{"formula": "ordered ZnS0.5Se0.5", "sg": "R3m", "xc": "DFT (LDA)", "elastic constant C33 [GPa]": 141.3, "elastic constant C44 [GPa]": 29.31, "Poisson's ratio (Hill)": 0.311, "longitudinal acoustic velocity (polycrystalline average) [km s⁻¹]": 4.973, "shear sound speed (polycrystalline) [km s⁻¹]": 2.604, "Debye temperature (elastic) [K]": 318.7}